Calculated properties

thoreaulite (Ta2SnO6), vanadium-for-Ta substitution, with 25% vanadium by evGW0@PBEsol -> calculated maximum bandgap in the neighbourhood of the Fermi energy 3.260 eV, calculated HOMO-LUMO energy gap ΔEHL 3.260 eV